Computed values

Formula, Space group, Theory, Energy of exfoliation [meV/Å²], Exfoliation energy per atom [meV atom⁻¹], N(EF) of the monolayer [per eV per atom], Monolayer WF [eV], net magnetic moment of the monolayer [μB per formula unit]
niobium disulfide, P-6m2, r2SCAN+rVV10, 22.9, 74, 0.51, 6.02, 0.87